LiTa(BO3)2 (R-3) by HSE06 hybrid DFT => calculated Eg 5.79 eV
Y3Cu3Sb4 (I-43d) by evGW0 => calculated Eg 0.76 eV